Simulation summary

| crystal | symmetry | case | method | remark | result |
|---|---|---|---|---|---|
| Pd | Fm-3m, cubic | - | SCAN | - | DOS near EF (about ±0.2 eV) 2.013 states/eV per atom; Fermi-surface average of vF 3.013 10⁵ m/s |
| TiLa3O6 | P-62m, hexagonal | - | SCAN | - | DOS near EF (about ±0.2 eV) 0.398 states/eV per atom; spin polarisation near the Fermi level 80.25 %; largest atomic spin magnetic moment 0.505 μ_B |
| hcp Ti | - | -2.4% biaxial strain parallel to (10-10) | DFT (PBEsol) | - | DOS near EF (about ±0.2 eV) 1.103 states/eV per atom; Fermi-surface average of vF 2.588 10⁵ m/s |
| TaVO4 | I-4m2, tetragonal | -3% biaxial strain in (110), no Poisson relaxation | LAK | - | DOS near EF (about ±0.2 eV) 0.075 states/eV per atom; spin polarisation near the Fermi level 98.47 %; largest atomic spin magnetic moment 1.862 μ_B; E_strain 33.23 meV atom⁻¹; direction-averaged in-plane stress σip (positive for tension) -13.36 GPa |
| CsCl-type CuY | - | under 1 GPa pressure | DFT-LDA | - | DOS near EF (about ±0.2 eV) 0.576 states/eV per atom; Fermi-surface average of vF 5.919 10⁵ m/s |
| ordered W0.5Mo0.5N | Pmm2, orthorhombic | - | r2SCAN meta-GGA | - | DOS near EF (about ±0.2 eV) 0.509 states/eV per atom; Fermi-surface average of vF 5.571 10⁵ m/s |
| CaF2-type NiSi2 | - | - | DFT (PBE) | - | DOS near EF (about ±0.2 eV) 0.304 states/eV per atom; Fermi-surface average of vF 6.854 10⁵ m/s; Hill shear modulus 47.35 GPa; Hill-averaged Young's modulus 128.1 GPa; C11 181.2 GPa; C12 127.0 GPa |
| PtIrTaW | Pmm2, orthorhombic | - | revPBE | - | DOS near EF (about ±0.2 eV) 0.678 states/eV per atom; Fermi-surface average of vF 4.140 10⁵ m/s |
| AlZr2N MAX phase | - | +2% biaxial strain in (0001), no Poisson relaxation | DFT (PBEsol) | - | DOS near EF (about ±0.2 eV) 0.399 states/eV per atom |
| HgPSe2 | R-3m, rhombohedral | under 0.5 GPa pressure | r2SCAN meta-GGA | - | DOS near EF (about ±0.2 eV) 0.460 states/eV per atom; Fermi-surface average of vF 7.099 10⁵ m/s |
| PtPdFe6 | P4/mmm, tetragonal | - | r2SCAN meta-GGA | - | DOS near EF (about ±0.2 eV) 0.860 states/eV per atom; spin polarisation near the Fermi level -76.07 %; largest atomic spin magnetic moment 3.160 μ_B |
| Ni6SbTe2 | I4mm, tetragonal | +3.38% [001]/[100] shear strain | r2SCAN meta-GGA | - | DOS near EF (about ±0.2 eV) 0.659 states/eV per atom |
| PdAuAl4 | R-3m | at 7.5 GPa | DFT-LDA | - | DOS near EF (about ±0.2 eV) 0.334 states/eV per atom |
| In | P6_3/mmc, hexagonal | - | DFT (PBEsol) | doubtful | DOS near EF (about ±0.2 eV) 0.445 states/eV per atom; Fermi-surface average of vF 12.13 10⁵ m/s |
| C15 Au2Na | - | under 5 GPa pressure | LDA (VWN) | doubtful | DOS near EF (about ±0.2 eV) 0.219 states/eV per atom |
| VGe2Bi | R3m | - | DFT (PBE) | - | DOS near EF (about ±0.2 eV) 0.636 states/eV per atom; Fermi-surface average of vF 2.946 10⁵ m/s; spin polarisation near the Fermi level -0.63 %; largest atomic spin magnetic moment 1.201 μ_B |
| TaZrSe2Te2 | P-6m2, hexagonal | - | rev-vdW-DF2 | - | DOS near EF (about ±0.2 eV) 0.827 states/eV per atom |
| PdPt3Si4 | Pm, monoclinic | +0.75% uniaxial strain parallel to [100] | RPBE+SOC | - | DOS near EF (about ±0.2 eV) 0.242 states/eV per atom |
| ScInO3 | Pm-3m, cubic | - | vdW-DF-C09 | - | DOS near EF (about ±0.2 eV) 0.529 states/eV per atom |
| Ge-IV | - | - | DFT (PBE) | - | DOS near EF (about ±0.2 eV) 0.204 states/eV per atom |
| CoMnB2 | Pmn2_1, orthorhombic | - | DFT (PBEsol) | - | DOS near EF (about ±0.2 eV) 0.518 states/eV per atom; spin polarisation near the Fermi level -46.07 %; largest atomic spin magnetic moment 1.653 μ_B |
| SnInLi2 | Fm-3m, cubic | under 6 GPa pressure | DFT-LDA | - | DOS near EF (about ±0.2 eV) 0.248 states/eV per atom |
| ordered Ga0.75Al0.25 | I4/mmm, tetragonal | - | r2SCAN+rVV10 | - | DOS near EF (about ±0.2 eV) 0.394 states/eV per atom; Fermi-surface average of vF 14.81 10⁵ m/s |
| NbSSe | P6_3mc, hexagonal | in the unit cell of MoSSe | r2SCAN meta-GGA | - | DOS near EF (about ±0.2 eV) 0.854 states/eV per atom |